Calculated properties

the cleavage of the Ge–H bond in the germanium cluster model GeH(GeH3)2–H by HF in aqueous solution (1 further explicit water, etchant at 1 mol/L, direct path with no adduct) was studied in PBE0-D3(BJ)/SMD//B3LYP-D4 (remark: this method missed its lab check), where its Gibbs energy of the reactant complex relative to the separated reactants (25 °C) equals 23.7 kJ/mol, its Gibbs energy of the transition state relative to the separated reactants (Ge-F forms, Ge-H breaks and H transfer, 25 °C) equals 168.4 kJ/mol and its Gibbs energy of the product complex relative to the separated reactants (25 °C) equals 19.2 kJ/mol.

the aqueous cleavage of the Si-O bond of Si(CH2SiH3)(OH)2-OSiH3 (a cluster model of a low-k film or a silane's monolayer) by HF (3 further explicit waters, etchant at 1 mol/L, associative path) was studied in ωB97M-V/SMD//B3LYP-D4 (remark: this method missed its lab check), where its Gibbs energy of the reactant complex relative to the separated reactants (25 °C) equals 20.8 kJ/mol, its Gibbs energy of the first transition state relative to the separated reactants (Si-F forms and 2 H transfers, 25 °C) equals 61.4 kJ/mol, its Gibbs energy of the first intermediate relative to the separated reactants (adduct, 25 °C) equals 60.5 kJ/mol, its Gibbs energy of the second intermediate relative to the separated reactants (adduct, 25 °C) equals 43.9 kJ/mol and its Gibbs energy of the product complex relative to the separated reactants (25 °C) equals 12.7 kJ/mol.

the aqueous cleavage of the Sc-O bond of Sc(OH)2(H2O)-OSc(OH)2(H2O) (a cluster model of Sc2O3) by HF2⁻ (3 further explicit waters, etchant at 1 mol/L, a path on which the metal first binds the new group) was studied in ωB97M-V/SMD//B3LYP-D4 (remark: this method missed its lab check; includes the metal's uptake of water; the metal may hold too few waters; forms with a further bridge, which can be much lower, were left out), where its Gibbs energy of the reactant complex relative to the separated reactants (25 °C) equals -52.2 kJ/mol, its Gibbs energy of the first transition state relative to the separated reactants (Sc-F forms, 25 °C) equals -24.0 kJ/mol, its Gibbs energy of the first intermediate relative to the separated reactants (with the bond whole and a new group other than water on the metal, 25 °C) equals -110.6 kJ/mol, its Gibbs energy of the second transition state relative to the separated reactants (Sc-F forms, 25 °C) equals -71.3 kJ/mol, its Gibbs energy of the second intermediate relative to the separated reactants (with the bond whole and a new group other than water on the metal, 25 °C) equals -138.4 kJ/mol and its Gibbs energy of the third transition state relative to the separated reactants (2 H transfers, 25 °C) equals -94.7 kJ/mol.

H3PO4-mediated Ge–O cleavage of Ge(OH)2F-OSiH3 in water (cluster model for the oxide of SiGe) (3 further explicit waters, etchant at 1 mol/L, associative path) was studied in ωB97M-V/SMD//B3LYP-D4 (remark: this method missed its lab check), where its Gibbs energy of the reactant complex relative to the separated reactants (25 °C) equals 17.3 kJ/mol, its Gibbs energy of the first transition state relative to the separated reactants (Ge-O forms, 25 °C) equals 23.5 kJ/mol, its Gibbs energy of the first intermediate relative to the separated reactants (adduct, 25 °C) equals 0.9 kJ/mol, its Gibbs energy of the second transition state relative to the separated reactants (H transfer, 25 °C) equals 18.9 kJ/mol, its Gibbs energy of the second intermediate relative to the separated reactants (adduct, 25 °C) equals 18.2 kJ/mol and its Gibbs energy of the third transition state relative to the separated reactants (Ge-O breaks, 25 °C) equals 49.5 kJ/mol.

H2O2-mediated Ti–O bond scission in the TiO2 model cluster Ti(OH)2F-OTi(OH)3 in water without cleavage of the etchant's O–O bond (3 further explicit waters, etchant at 1 mol/L, a path on which the metal first binds the new group) was studied in ωB97M-V/SMD//B3LYP-D4 (remark: this method missed its lab check; includes the metal's uptake of water; the metal may hold too few waters; forms with a further bridge, which can be much lower, were left out), where its Gibbs energy of the reactant complex relative to the separated reactants (25 °C) equals 11.9 kJ/mol, its Gibbs energy of the first transition state relative to the separated reactants (Ti-O forms, 25 °C) equals 18.0 kJ/mol, its Gibbs energy of the first intermediate relative to the separated reactants (with the bond whole and a new group other than water on the metal, 25 °C) equals 4.7 kJ/mol, its Gibbs energy of the second transition state relative to the separated reactants (H transfer, 25 °C) equals 17.1 kJ/mol, its Gibbs energy of the second intermediate relative to the separated reactants (with the bond whole and a new group other than water on the metal, 25 °C) equals 3.2 kJ/mol and its Gibbs energy of the third intermediate relative to the separated reactants (with the bond whole and a new group other than water on the metal, 25 °C) equals -47.1 kJ/mol.

the aqueous cleavage of the Ge-Cl bond of Ge(OH)3-Cl by F⁻ (3 further explicit waters, etchant at 1 mol/L, associative path) was studied in PBE0-D3(BJ)/SMD//B3LYP-D4 (remark: this method missed its lab check), where its Gibbs energy of the reactant complex relative to the separated reactants (25 °C) equals 4.6 kJ/mol, its Gibbs energy of the first transition state relative to the separated reactants (Ge-F forms, 25 °C) equals 23.9 kJ/mol, its Gibbs energy of the intermediate relative to the separated reactants (adduct, 25 °C) equals -10.7 kJ/mol, its Gibbs energy of the second transition state relative to the separated reactants (Ge-Cl breaks, 25 °C) equals -4.3 kJ/mol and its Gibbs energy of the product complex relative to the separated reactants (25 °C) equals -20.2 kJ/mol.

Within r2SCAN-D4/SMD//B3LYP-D4, aqueous Si–N cleavage of the SiH(OH)2-NHSiH3 cluster model of SiN_x with water as the reactant and H3PO4 as the promoter (3 further explicit waters, etchant at 1 mol/L, associative path) (remark: this method missed its lab check) is found to have a Gibbs energy of the reactant complex relative to the separated reactants (25 °C) of 6.8 kJ/mol, a Gibbs energy of the first transition state relative to the separated reactants (Si-O forms, 25 °C) of 39.9 kJ/mol, a Gibbs energy of the first intermediate relative to the separated reactants (adduct, 25 °C) of 16.9 kJ/mol, a Gibbs energy of the second intermediate relative to the separated reactants (adduct, 25 °C) of 6.4 kJ/mol, a Gibbs energy of the third transition state relative to the separated reactants (Si-N breaks, 25 °C) of 10.4 kJ/mol and a Gibbs energy of the product complex relative to the separated reactants (25 °C) of -38.4 kJ/mol.

Within ωB97M-V/SMD//B3LYP-D4, Si–O bond scission by the F⁻ ion in water for the SiH2(OSiH3)–OSiH3 cluster model of hydrogen silsesquioxane (HSQ) (3 further explicit waters, etchant at 1 mol/L, associative path) (remark: this method missed its lab check) is found to have a Gibbs energy of the reactant complex relative to the separated reactants (25 °C) of 45.2 kJ/mol, a Gibbs energy of the intermediate relative to the separated reactants (adduct, 25 °C) of 21.5 kJ/mol and a Gibbs energy of the product complex relative to the separated reactants (25 °C) of 35.3 kJ/mol.

Within ωB97M-V/C-PCM//B3LYP-D4, the Si-O bond-breaking step in wet etching of Ga silicate by aqueous OH⁻ (cluster model Si(OH)3-OGa(OH)2(H2O)) (3 further explicit waters, etchant at 1 mol/L, associative path) (remark: this method missed its lab check; includes the metal's uptake of water; the metal may hold too few waters; forms with a further bridge, which can be much lower, were left out) is found to have a Gibbs energy of the reactant complex relative to the separated reactants (25 °C) of -86.4 kJ/mol, a Gibbs energy of the first transition state relative to the separated reactants (Si-O forms and 2 H transfers, 25 °C) of 22.1 kJ/mol, a Gibbs energy of the intermediate relative to the separated reactants (adduct, 25 °C) of -36.0 kJ/mol, a Gibbs energy of the second transition state relative to the separated reactants (Si-O breaks, 25 °C) of -27.3 kJ/mol and a Gibbs energy of the product complex relative to the separated reactants (25 °C) of -67.0 kJ/mol.

Ta-O bond breaking by acid hydrolysis (H3O⁺, aqueous) in the TaO(OH)2-OTaO(OH)2 cluster model of Ta2O5 (6 further explicit waters, etchant at 1 mol/L, hydrolysis) was studied in ωB97M-V/SMD//B3LYP-D4 (remark: this method missed its lab check; includes the metal's uptake of water; the metal may hold too few waters; forms with a further bridge, which can be much lower, were left out), where its Gibbs energy of the reactant complex relative to the separated reactants (25 °C) equals -117.2 kJ/mol, its Gibbs energy of the transition state relative to the separated reactants (Ta-O breaks, 25 °C) equals -12.9 kJ/mol and its Gibbs energy of the product complex relative to the separated reactants (25 °C) equals -65.5 kJ/mol.

Within ωB97M-V/SMD//B3LYP-D4, the aqueous cleavage of the Ga-P bond of Ga(OH)2(H2O)-PH2 (a cluster model of GaP) by water (6 further explicit waters, in pure water, hydrolysis) (remark: this method missed its lab check; includes the metal's uptake of water; the metal may hold too few waters) is found to have a Gibbs energy of the reactant complex relative to the separated reactants (25 °C) of -9.2 kJ/mol, a Gibbs energy of the first transition state relative to the separated reactants (2 H transfers, 25 °C) of 58.5 kJ/mol, a Gibbs energy of the intermediate relative to the separated reactants (with the bond whole and no new group other than water on the metal, 25 °C) of 20.9 kJ/mol and a Gibbs energy of the product complex relative to the separated reactants (25 °C) of -14.7 kJ/mol.

the aqueous cleavage of the Si-N bond of Si(OH)2-NH in the ring Si(OH)2NH(SiH2NH) (a cluster model of silicon nitride) by HF with H3O⁺ (3 further explicit waters, etchant at 1 mol/L, its parts already together, associative path) was studied in r2SCAN-D4/SMD//B3LYP-D4 (remark: this method missed its lab check), where its Gibbs energy of the reactant complex relative to the separated reactants (25 °C) equals -13.5 kJ/mol, its Gibbs energy of the intermediate relative to the separated reactants (adduct, 25 °C) equals -75.5 kJ/mol, its Gibbs energy of the second transition state relative to the separated reactants (Si-N breaks, 25 °C) equals -73.5 kJ/mol and its Gibbs energy of the product complex relative to the separated reactants (25 °C) equals -143.2 kJ/mol.